Simulation summary

lanthanum nickel thorium nitride (LaNi₂ThN₄) (I-42m) / GGA-PBEsol / net spin moment: 0.00 μ_B/atom
cesium hexafluorosilicate (Fm-3m) / HSE / theoretical VBM–CBM gap: 9.33 eV
calcium titanium bromide (CaTiBr₆) (R3) / rev-vdW-DF2 / density ρ: 3.84 g/cm³
Ru₃Pt/Ru(0001) (T = 175 °C, p = 1000 Pa) / RPBE (remark: counted from water less hydrogen) / energy of oxygen in the adsorbed state: -0.12 eV
In-doped (10^20.37 cm⁻³) GeSi with x_Si = 25% and a growth temperature of 425 °C / HSE (25% exact exchange in Si, 33% in Ge) defect energies with mass action (remark: an upper limit) / log₁₀ of the concentration of compensating charges in cm⁻³: 12
Ca₂PdAu intermetallic (Fm-3m), (110) surface plane / r²SCAN / surface energy σ: 0.72 J/m2
anti-litharge copper(I) iodide, (001) surface plane / r²SCAN+rVV10 / ionization energy calculated with the slab's functional: 4.80 eV / electron affinity calculated with the slab's functional: 2.79 eV [experimental value: CuI (F-43m): ionisation energy = 6 eV (photoemission threshold), electron affinity = 2.1 eV]
sodium yttrium telluride (NaYTe₂) (R-3m) / r²SCAN+rVV10 / density ρ: 4.89 g/cm³ / formation energy with respect to competing phases: -110 meV per atom / cohesive energy of the solid: 4.20 eV/atom